## Ca2RhRuO6 (space group P21/c)
DFT (r2SCAN) results
incompressibility: 186 GPa

## K$_2$P$_2$S$_6$ (space group Immm)
r²SCAN+rVV10 results
incompressibility: 17 GPa

## lanthanum manganese rhodium silicide (LaMnRhSi$_2$) (space group I$\bar{4}$m2)
DFT (r2SCAN) results
incompressibility: 118 GPa

## cesium hafnium molybdenum oxide (Cs$_8$HfMo$_6$O$_{24}$) (space group C2/m)
DFT (r2SCAN) results
incompressibility: 25 GPa

## Ca-Mg-Zn compound Ca$_6$MgZn$_5$ (space group Cmmm)
DFT (r2SCAN) results
incompressibility: 34 GPa

## BaSc$_3$(BO$_3$)$_4$ (space group R32)
DFT (r2SCAN) results
incompressibility: 133 GPa

## Y$_3$AsSe$_6$ (space group Cmc2$_1$)
r²SCAN+rVV10 results
incompressibility: 53 GPa

## strontium chromium tantalum oxide (Sr$_3$CrTa$_2$O$_9$) (space group P$\bar{3}$m1)
r²SCAN+U results
incompressibility: 186 GPa

## C$_{14}$H$_{16}$CdN$_2$O$_6$ (space group P2$_1$/c)
r²SCAN+rVV10 results
incompressibility: 19 GPa

## ordered VW$_{2.5}$Mo$_{2.5}$ (space group C2/m)
DFT (r2SCAN) results
incompressibility: 281 GPa

## lanthanum rhodium silicide (LaRh$_5$Si$_2$) (space group Immm)
DFT (r2SCAN) results
incompressibility: 179 GPa

## rubidium barium rhenium nitride (RbBa$_2$ReN$_4$) (space group P2$_1$)
DFT (r2SCAN) results
incompressibility: 51 GPa

## mercury cadmium oxide (HgCd$_5$O$_6$) (space group C2/m)
DFT (r2SCAN) results
incompressibility: 145 GPa

## Sc-Ni-In compound Sc$_2$Ni$_2$In (space group P4/mbm)
DFT (r2SCAN) results
incompressibility: 107 GPa

## Ta2PtSe2S4 (space group C2/m)
r²SCAN+rVV10 results
incompressibility: 48 GPa

## Ag(BF4)F (space group P4/n)
DFT (r2SCAN) results
incompressibility: 36 GPa